1. OsCoMn6 (space group Cmmm): r²SCAN crystallographic density Dx 8.93 g/cm³, E_compound − E_competing phases 27 meV atom⁻¹, E_coh per atom 4.13 eV per atom, N(EF) 0.38 per eV per atom
2. Ca3ZnAl (space group Cmcm): vdW-DF-cx crystallographic density Dx 2.55 g/cm³, E_compound − E_competing phases 24 meV atom⁻¹, N(EF) 0.61 per eV per atom
3. Cd2SrSb2 (space group P-3m1): r²SCAN+rVV10 crystallographic density Dx 6.11 g/cm³, E_compound − E_competing phases -60 meV atom⁻¹, E_coh per atom 2.68 eV per atom
4. Hg2CdSe2S (space group Cmc21): r²SCAN+rVV10 crystallographic density Dx 7.05 g/cm³, E_compound − E_competing phases 39 meV atom⁻¹, E_coh per atom 2.27 eV per atom
5. B32 GaLi: r²SCAN crystallographic density Dx 4.33 g/cm³, E_compound − E_competing phases 11 meV atom⁻¹, E_coh per atom 2.57 eV per atom, N(EF) 0.08 per eV per atom
6. Co3Mn2Si (space group Cmmm): r²SCAN crystallographic density Dx 7.81 g/cm³, E_compound − E_competing phases 58 meV atom⁻¹, E_coh per atom 4.55 eV per atom, N(EF) 0.41 per eV per atom
7. W2ThO8 (space group C2/c): r²SCAN crystallographic density Dx 7.14 g/cm³, E_compound − E_competing phases 20 meV atom⁻¹, E_coh per atom 6.86 eV per atom
8. CaGeSe2 (space group Pm): r²SCAN crystallographic density Dx 4.41 g/cm³, E_compound − E_competing phases 39 meV atom⁻¹, E_coh per atom 4.00 eV per atom
9. CoFe5Ge6 (space group P2/m): r²SCAN crystallographic density Dx 7.40 g/cm³, E_compound − E_competing phases 77 meV atom⁻¹, E_coh per atom 4.27 eV per atom, N(EF) 0.46 per eV per atom
10. Ni4CoH (space group P2/m): r²SCAN crystallographic density Dx 8.91 g/cm³, E_compound − E_competing phases 40 meV atom⁻¹, E_coh per atom 4.25 eV per atom, N(EF) 0.89 per eV per atom
11. TaHfB4 (space group P6/mmm): r²SCAN crystallographic density Dx 11.78 g/cm³, E_compound − E_competing phases 21 meV atom⁻¹, E_coh per atom 7.40 eV per atom, N(EF) 0.20 per eV per atom
12. SnSr4N4 (space group C2/c): r²SCAN crystallographic density Dx 4.95 g/cm³, E_compound − E_competing phases 90 meV atom⁻¹, E_coh per atom 3.92 eV per atom
13. Y4HfN5 (space group I4): r²SCAN crystallographic density Dx 7.22 g/cm³, E_compound − E_competing phases 12 meV atom⁻¹, E_coh per atom 6.65 eV per atom, N(EF) 0.14 per eV per atom
14. Bi2Sr (space group Cmcm): r²SCAN+rVV10 crystallographic density Dx 8.41 g/cm³, E_compound − E_competing phases -10 meV atom⁻¹, E_coh per atom 3.07 eV per atom, N(EF) 0.29 per eV per atom
15. BiSr3N (space group Pm-3m): r²SCAN+rVV10 crystallographic density Dx 5.73 g/cm³, E_compound − E_competing phases -175 meV atom⁻¹, E_coh per atom 3.73 eV per atom
16. scheelite-type ReNaO4: r²SCAN+rVV10 crystallographic density Dx 5.68 g/cm³, E_compound − E_competing phases -192 meV atom⁻¹, E_coh per atom 5.42 eV per atom; vs experiment: density = 5.39 g/cm³
17. ZnZr6O (space group P-1): r²SCAN crystallographic density Dx 6.67 g/cm³, E_compound − E_competing phases 80 meV atom⁻¹, N(EF) 0.61 per eV per atom
18. ZnMg2O3 (space group Immm): r²SCAN+rVV10 crystallographic density Dx 4.79 g/cm³, E_compound − E_competing phases 23 meV atom⁻¹, E_coh per atom 4.86 eV per atom
19. CdCa2As2 (space group Cmc2_1): r²SCAN crystallographic density Dx 4.46 g/cm³, E_compound − E_competing phases -54 meV atom⁻¹, E_coh per atom 3.32 eV per atom
20. Cr2AgYO8 (space group I-4): r²SCAN+U crystallographic density Dx 4.94 g/cm³, E_compound − E_competing phases 7 meV atom⁻¹
21. Sr3Fe2MoO9 (space group P-3c1): r²SCAN+U crystallographic density Dx 5.55 g/cm³, E_compound − E_competing phases -6 meV atom⁻¹
22. Sn5SbTe4 (space group I4/m): r²SCAN+rVV10 crystallographic density Dx 6.60 g/cm³, E_compound − E_competing phases 16 meV atom⁻¹, E_coh per atom 3.23 eV per atom, N(EF) 0.36 per eV per atom
23. MnNi4 (space group I4/m): r²SCAN crystallographic density Dx 8.66 g/cm³, E_compound − E_competing phases 54 meV atom⁻¹, E_coh per atom 4.48 eV per atom, N(EF) 0.73 per eV per atom
24. SrGeO3 (space group P-1): r²SCAN crystallographic density Dx 4.57 g/cm³, E_compound − E_competing phases -36 meV atom⁻¹, E_coh per atom 5.36 eV per atom; vs experiment: SrGeO3 (triclinic, P-1): density = 4.47 g/cm³ (direct density measurement)